Calculated properties

At the rVV10 level, Br substituting for Se (site 6 of 6) in HfZrPtSe6 (P3m1) (1 in 24) shows a density of states within about 0.4 eV of the Fermi level of 0.286 states/eV per atom.

According to rVV10, a neutral W-site vacancy (next to 4 S and 2 Se) in orthorhombic TaW₃S₄Se₄ (Imm2, No. 44) (24 atoms per supercell) has a density of states within about 0.4 eV of the Fermi level of 0.258 states/eV per atom.

According to r²SCAN+rVV10, triclinic W₂TlInO₂Br₈ (P1̄, No. 2) has a density of states within about 0.4 eV of the Fermi level of 0.543 states/eV per atom and an energy of mixing from WTlOBr4 and WInOBr4 in the C2/m structure of -1.351 meV/atom.

According to HSE12, a neutral native O interstitial in cubic YCu₇O₁₂ (Im3̄, No. 204) (40 atoms per supercell) (remark: doubtful: the cells may be in different spin or electronic states, so their differences needn't come from the stated change) has a density of states within about 0.4 eV of the Fermi level of 0.124 states/eV per atom.

According to optPBE-vdW, monoclinic Sb₃AsTe₃ (C2/m, No. 12) has a density of states within about 0.4 eV of the Fermi level of 0.179 states/eV per atom.

At the LDA level, Si-site Sn (site 1 of 3) in rhombohedral PtNi₂Si₃ (R3m, No. 160) (1/12 substitution) shows a density of states within about 0.4 eV of the Fermi level of 0.405 states/eV per atom.

According to PBEsol, a neutral Mg-on-Bi antisite defect in rhombohedral Mg₂Pd₄AuBi (R3̄m, No. 166) (32 atoms per supercell) has a density of states within about 0.4 eV of the Fermi level of 0.416 states/eV per atom.

According to MGGAC, a neutral Cr-site vacancy in tetragonal CrTi₂ZrN₄ (I4/mmm, No. 139) (32 atoms per supercell) has a density of states within about 0.4 eV of the Fermi level of 0.321 states/eV per atom, a spin polarisation near the Fermi level of 3.15 %, a net spin moment of the cell of 8.299 μB and a largest spin moment on one atom of 2.692 μB.

At the r²SCAN+SOC level, Si-site Al (site 10 of 10) in triclinic Sn₂Si₅ (P1, No. 1) (1/20 substitution) shows a density of states within about 0.4 eV of the Fermi level of 0.116 states/eV per atom.

According to AM05, a neutral Pt-site vacancy (next to 4 Mg and 8 Pt) in tetragonal MgPt₆Al (P4/mmm, No. 123) (32 atoms per supercell) has a density of states within about 0.4 eV of the Fermi level of 0.693 states/eV per atom.

According to r²SCAN+SOC, tetragonal WRu₅Si₄ (P4/mmm, No. 123) (remark: doubtful) has a density of states within about 0.4 eV of the Fermi level of 0.246 states/eV per atom.

According to SCAN+rVV10, a neutral native Sc interstitial in monoclinic Sc₆As₅Se (C2/m, No. 12) (36 atoms per supercell) has a density of states within about 0.4 eV of the Fermi level of 0.363 states/eV per atom.

At the r²SCAN+D3(BJ)-ATM level, Pt-site Al in monoclinic Sr₂CaPt₆PdB₂ (C2/m, No. 12) (1/18 substitution) shows a density of states within about 0.4 eV of the Fermi level of 0.294 states/eV per atom.

At the HISS level, monoclinic Nb₂Pt₃ (C2/m, No. 12) shows a density of states within about 0.4 eV of the Fermi level of 0.444 states/eV per atom.

According to rev-vdW-DF2, trigonal Sr₃TaTi₂O₉ (P3̄m1, No. 164) has a density of states within about 0.4 eV of the Fermi level of 0.200 states/eV per atom.

At the HSE03 level, Ni-site Cu (12-fold site) in trigonal Ti₅Ni₇ (P3̄m1, No. 164) (1/21 substitution) shows a density of states within about 0.4 eV of the Fermi level of 0.901 states/eV per atom.

According to r²SCAN+rVV10, Ta-site Zr (next to 8 Co and 4 Ru) in tetragonal Ta₂Ru₃Co₃ (P4̄m2, No. 115) (1/8 substitution) has a density of states within about 0.4 eV of the Fermi level of 1.035 states/eV per atom.

According to optB86b-vdW, rhombohedral Hf₂ZrC₂ (R3̄m, No. 166) has a density of states within about 0.4 eV of the Fermi level of 0.501 states/eV per atom.

At the MS2 level, trigonal Ta₂Mo₂CN₃ (P3m1, No. 156) shows a density of states within about 0.4 eV of the Fermi level of 0.317 states/eV per atom.

According to vdW-DF3-opt2, Zr substituting for Ta in Ti7TaC4 (R3m) (1 in 4) has a density of states within about 0.4 eV of the Fermi level of 0.579 states/eV per atom.

At the r2SCAN level, Pb substituting for Hf (8-fold site) in Hf5Ge3 (P63/mcm) (1 in 20) shows a density of states within about 0.4 eV of the Fermi level of 0.491 states/eV per atom.

At the PBEsol level, a neutral native Y interstitial in orthorhombic Y₄Sb₃S (Cmmm, No. 65) (32 atoms per supercell) shows a density of states within about 0.4 eV of the Fermi level of 0.393 states/eV per atom.

At the r²SCAN+SOC level, Ta substituting for Cr (14-fold site) in Cr (Pm-3n) (1 in 32) shows a density of states within about 0.4 eV of the Fermi level of 0.706 states/eV per atom.

At the HISS level, HfTi2B4 (Immm) shows a density of states within about 0.4 eV of the Fermi level of 0.220 states/eV per atom.